Simulation summary

At the r²SCAN+rVV10 level, the etch step (*O)3Si(OCH3) + HCl(g) → (*O)2SiCl(OCH3) + *OH (HCl breaking the Si-O back bond) on α-cristobalite SiO2(101) with 4.9 OCH3 per nm² (1.63 nm² surface cell) (remark: so low a frequency is only rough) shows a lower limit on the imaginary-mode frequency ν_i at the saddle point of 44 cm-1.
At the r²SCAN+rVV10 level, the etch step (*Ge)(*GeH)2Ge• + PF5(g) → (*Ge)(*GeH)2GeF + PF4(g) (the dangling bond taking F from PF5) on Ge(110), with one H on each top Ge atom (1.36 nm² cell) (remark: so low a frequency is only rough) shows a lower limit on the imaginary-mode frequency ν_i at the saddle point of 125 cm-1.
At the r²SCAN+rVV10 level, the etch step H(g) → H (on the site's own Si), with the surface's N-Si parted (the first reaction of H• near the Si-N back bond (to *NH) of (*N)2(*NH)SiF) on (0001) face of beta-Si3N4 bearing 6.0 fluorine atoms and 6.0 NH groups per square nanometer (1.50 nm² surface cell) (remark: the saddle may be that of another motion; so low a frequency is only rough) shows a lower limit on the imaginary-mode frequency ν_i at the saddle point of 116 cm-1.
According to r²SCAN+rVV10, the reaction Al(CH3)3(g) → Al(CH3)2* + CH3* (dissociative adsorption) at the two atoms of one dimer (bare As and bare As) on clean AlAs(001)-c(4×4)β (the dimer is the middle one of its block, 1.28 nm² cell) (remark: so low a frequency is only rough) has a lower limit on ν_i of the TS imaginary mode of 82 cm-1.
According to r²SCAN+rVV10, the etch step Cl2(g) → Cl (on a further Si) + Cl (on the site's neighbour Si), with the surface's Si-Si parted, and Si-H formed (the first reaction of Cl2 near the Si-Si back bond of (*GeH)(*Si)2SiH) on Si0.5Ge0.5(100)-(2×1):H (one H per dimer atom) (near the site: one Si that starts bonded to Si at 2.35, Ge at 2.38, Ge at 2.40 and Ge at 2.41 Å, 1.22 nm² cell) (remark: one random arrangement of the alloy; so low a frequency is only rough) has a lower limit on the imaginary-mode frequency ν_i at the saddle point of 42 cm-1.
At the r²SCAN+rVV10 level, the reaction Si-H* + Ti(C5Me5)(OMe)3 → Si-Ti(C5Me5)(OMe)2* + MeOH (ligand exchange on a hydrogen-ended surface) on Si(100)-(2×1), with one H on each dimer atom (1.18 nm² cell) (remark: the saddle may be that of another motion; so low a frequency is only rough) shows a lower limit on ν_i of the TS imaginary mode of 35 cm-1.
At the r²SCAN+rVV10 level, the reaction O-Si(OEt)3* + H2O → O-Si(OH)(OEt)2* + EtOH (co-reactant's ligand exchange; following O-H* + Si(OEt)4 → O-Si(OEt)3* + EtOH; the grafted Si is bonded to one O of the surface) on hydroxylated Al2O3(0001) of the α phase, with 15.3 bridging OH groups per nm² (1.37 nm² supercell) (remark: so low a frequency is only rough) shows a lower limit on ν_i of the TS imaginary mode of 138 cm-1.